Formula & Case & Method & Remark & Result \\
\hline
freestanding rutile-type GeO$_{2}$ (P42/mnm) nanosheet with (101) faces and a thickness of 6 cation layers & under +2% biaxial strain, clean surfaces & r2SCAN+rVV10 & not checked against measurements & cation interlayer distance d_1,2, counted from the surface and averaged over the two sides of the slab 2.364 Å; cation interlayer distance d_2,3, counted from the surface and averaged over the two sides of the slab 2.379 Å; cation interlayer distance d_3,4, counted from the surface and averaged over the two sides of the slab 2.390 Å \\
t-HfO$_{2}$ (112) slab in vacuum (P42/nmc, 8 cation layers) & indexed with a = 3.6 Å, b = 3.6 Å, c = 5.2 Å, coverage of 4 H$_{2}$O per 36 Å² on each surface & r2SCAN+rVV10 & not checked against measurements; it may have no barrier to the lower form; only metastable & cation interlayer distance d_1,2, counted from the surface and averaged over the two sides of the slab 1.653 Å; cation interlayer distance d_2,3, counted from the surface and averaged over the two sides of the slab 1.960 Å; cation interlayer distance d_3,4, counted from the surface and averaged over the two sides of the slab 1.756 Å; cation interlayer distance d_4,5, counted from the surface and averaged over the two sides of the slab 1.872 Å \\
self-standing TiO$_{2}$(001) film of 6 cationic layers derived from the bulk brookite structure & planes indexed in a 9.2 × 5.4 × 5.1 Å lattice, strained by -2% along both in-plane axes, bare surfaces & r2SCAN+rVV10 & not checked against measurements & cation interlayer distance d_1,2, counted from the surface and averaged over the two sides of the slab 2.542 Å; cation interlayer distance d_2,3, counted from the surface and averaged over the two sides of the slab 2.662 Å; cation interlayer distance d_3,4, counted from the surface and averaged over the two sides of the slab 2.606 Å \\
a free-standing (-101) film of 8 cation layers cut from monoclinic (P21/c) Hf0.5Zr0.5O2 & Hf and Zr in alternate planes, with 1 × (O replaced by NH) on each face per 35 Å² cell & r2SCAN+rVV10 & not checked against measurements & cation interlayer distance d_1,2, counted from the surface and averaged over the two sides of the slab 1.812 Å; cation interlayer distance d_2,3, counted from the surface and averaged over the two sides of the slab 1.966 Å; cation interlayer distance d_3,4, counted from the surface and averaged over the two sides of the slab 1.991 Å; cation interlayer distance d_4,5, counted from the surface and averaged over the two sides of the slab 1.950 Å \\
β-Ga$_{2}$O$_{3}$(010) slab in vacuum (10 cation layers, bulk space group C2/m) & planes indexed in a 12.2 × 3.0 × 5.8 Å lattice, strained by +2% along both in-plane axes, bare surfaces & r2SCAN+rVV10 & not checked against measurements & cation interlayer distance d_1,2, counted from the surface and averaged over the two sides of the slab 1.705 Å; cation interlayer distance d_2,3, counted from the surface and averaged over the two sides of the slab 1.452 Å; cation interlayer distance d_3,4, counted from the surface and averaged over the two sides of the slab 1.539 Å; cation interlayer distance d_4,5, counted from the surface and averaged over the two sides of the slab 1.482 Å; cation interlayer distance d_5,6, counted from the surface and averaged over the two sides of the slab 1.523 Å \\
unsupported (011) nanosheet comprising 8 cationic layers of orthorhombic Pca21-ZrO$_{2}$ & 2 adsorbed H$_{2}$O per face in a 38 Å² cell, negative face given 1 H⁺ taken from the positive face, polar direction c & r2SCAN+rVV10 & not checked against measurements & interlayer separation Δz between cation planes 1 and 2 (plane 1 at the positive polar surface) 1.686 Å; interlayer separation Δz between cation planes 2 and 3 (plane 1 at the positive polar surface) 1.850 Å; interlayer separation Δz between cation planes 3 and 4 (plane 1 at the positive polar surface) 1.780 Å; interlayer separation Δz between cation planes 4 and 5 (plane 1 at the positive polar surface) 1.801 Å; interlayer separation Δz between cation planes 5 and 6 (plane 1 at the positive polar surface) 1.787 Å; interlayer separation Δz between cation planes 6 and 7 (plane 1 at the positive polar surface) 1.813 Å \\
a free-standing (0001) film of 10 cation layers cut from wurtzite (P63mc) GaN & 2×2 cell, with 3 × (F⁻ added on the positive face and H⁺ added on the negative face) per 35 Å² cell & r2SCAN+rVV10 & not checked against measurements & interlayer separation Δz between cation planes 1 and 2 (plane 1 at the positive polar surface) 2.592 Å; interlayer separation Δz between cation planes 2 and 3 (plane 1 at the positive polar surface) 2.596 Å; interlayer separation Δz between cation planes 3 and 4 (plane 1 at the positive polar surface) 2.595 Å; interlayer separation Δz between cation planes 4 and 5 (plane 1 at the positive polar surface) 2.594 Å; interlayer separation Δz between cation planes 5 and 6 (plane 1 at the positive polar surface) 2.593 Å; interlayer separation Δz between cation planes 6 and 7 (plane 1 at the positive polar surface) 2.593 Å \\
free-standing Al$_{2}$O$_{3}$($\bar{2}$01) (θ parent phase, C2/m, thickness of 4 cation layers) & Miller indices referred to a 11.8 × 2.9 × 5.6 Å cell, clean surface & r2SCAN+rVV10 & not checked against measurements; the film left that phase as it relaxed, and what it became depends on the search & cation interlayer distance d_1,2, counted from the surface and averaged over the two sides of the slab 1.566 Å; cation interlayer distance d_2,3, counted from the surface and averaged over the two sides of the slab 2.852 Å \\